DFT results

compound & system & method & remark & isotropic ¹⁷⁷Hf hyperfine coupling a [MHz] & axial ¹⁷⁷Hf hyperfine coupling b (A∥ = a + 2b) [MHz] \\
\hline
monoclinic HfO2 & Ni_Hf center, charge +1, spin 1/2, about C1 symmetry, nucleus: Hf with 7 O at 2.04 to 2.37 Å, 2.37 Å from the atom with the most spin & HSE06 hybrid DFT & hardly checked against measurements for such a metal; a lower, rearranged state exists; the ground state is unsure; the isotropic part lacks core polarization & -10.9 & -0.49 \\